[MS2] tetragonal lithium indium disulfide (I4_1/amd, no. 141) (remark: doubtful: it includes the strain energy of another functional's geometry): E_form = -0.98 eV per atom
[DFT-r2SCAN] orthorhombic Y-Ru-Co-Zn compound Y2RuCoZn (Imm2, no. 44): E_form = -0.28 eV per atom
[DFT-PBEsol] CsCl-type cadmium monoxide: E_form = -0.68 eV per atom; vs measured: CdO (Fm-3m): formation enthalpy -258.35 kJ/mol (single crystal, 298 K)
[OFR2] tetragonal Pt5CdP (platinum cadmium phosphide) (P4/mmm, no. 123): E_form = -0.36 eV per atom
[DFT-PBEsol] tetragonal CuZrP2 (copper zirconium phosphide) (P4/nmm, no. 129): E_form = -0.87 eV per atom
[HSE06+D3(BJ)] HfPt2S5Se (P3m1): E_form = -0.95 eV per atom
[DFT-PBEsol] V3Si2 (P4/mbm): E_form = -0.55 eV per atom
[AM05] rhombohedral ordered Sc0.5In0.25Ga0.25N (R3m, no. 160) (remark: doubtful: it includes the strain energy of another functional's geometry): E_form = -0.91 eV per atom
[AM05] tetragonal MgPbSi2Sb4 (I-4, no. 82) (remark: doubtful: it relaxed to a cell whose proportions differ from the given one's by over 8%): E_form = 0.15 eV per atom
[PET-OMat-S (machine-learned potential)] tetragonal NaGaS2 (sodium gallium sulfide) (I4/mcm, no. 140): E_form = -0.89 eV per atom
[MACE-MPA-0 (machine-learned potential)] tetragonal magnesium monosulfide (P4_2/mnm, no. 136): E_form = -1.41 eV per atom; vs measured: MgS (Fm-3m): formation enthalpy -1.83 eV/atom (298 K)
[PET-OMat-S (machine-learned potential)] cubic Mg-Ga-Bi compound MgGaBi (F-43m, no. 216): E_form = -0.05 eV per atom
[PET-MAD-S 1.6+D3(BJ) (machine-learned potential)] rhombohedral Cd2Be3STe4 (R3m, no. 160): E_form = -0.50 eV per atom
[rSCAN] tetragonal lithium gallium disulfide (I-42d, no. 122): E_form = -1.21 eV per atom
[DFT-HSE06] Ba2Bi2O5 (Ima2): E_form = -1.80 eV per atom
[optB86b-vdW] CrNi5 (Cmmm) (remark: doubtful: it includes the strain energy of another functional's geometry): E_form = 0.00 eV per atom
[DFT-HSE06] tetragonal BeZn2HgTe4 (beryllium zinc mercury telluride) (P-42m, no. 111): E_form = -0.47 eV per atom
[DFT-PBEsol] hexagonal Ca3InAsO3 (P6_3/mmc, no. 194): E_form = -1.66 eV per atom
[DFT-HSE06] trigonal ordered Ga0.5Al0.5As0.25Sb0.75 (P3m1, no. 156) (remark: doubtful: it includes the strain energy of another functional's geometry): E_form = -0.28 eV per atom
[DFT-PBEsol] AlTi (Cmme) (remark: doubtful: it relaxed to a cell whose proportions differ from the given one's by over 8%): E_form = -0.19 eV per atom; vs measured: AlTi (P4/mmm): formation enthalpy -72.8 kJ/mol, or -0.3773 eV/atom (298 K)
[LAK] AgNiIn2Bi2 (F222) (remark: doubtful: it includes the strain energy of another functional's geometry): E_form = 0.25 eV per atom
[r²SCAN+rVV10] orthorhombic Sn2H3Br (Cmcm, no. 63): E_form = 0.01 eV per atom
[GAM] tetragonal Ba2ZnO2ClBr (I4mm, no. 107): E_form = -2.00 eV per atom
[optB86b-vdW] tetragonal Ta-W compound TaW3 (P4/nmm, no. 129): E_form = -0.09 eV per atom
[DFT-r2SCAN] Na3AuS2 (R-3c): E_form = -1.07 eV per atom
[r²SCAN+D3(BJ)] TaNS (R-3m): E_form = -1.29 eV per atom
[WC] tetragonal Ba-Sr-Ga compound BaSr2Ga (P4mm, no. 99) (remark: doubtful: it includes the strain energy of another functional's geometry): E_form = -0.19 eV per atom
[r²SCAN-L] rhombohedral In2SiS (R-3m, no. 166): E_form = -0.09 eV per atom
[PET-MAD-S 1.6 (machine-learned potential)] In2Al5As5Bi2 (R3m): E_form = -0.34 eV per atom
[DFT-HSE06] orthorhombic Rb-Na-Au-Bi compound RbNaAuBi (Ama2, no. 40): E_form = -0.39 eV per atom
[PBEsol+SOC] orthorhombic Cs2PdBr3Cl (Amm2, no. 38) (remark: doubtful: it includes the strain energy of another functional's geometry): E_form = -1.36 eV per atom
[SevenNet-0 (machine-learned potential)] rhombohedral ordered BaMg1.5Zn0.5 (R-3m, no. 166): E_form = -0.11 eV per atom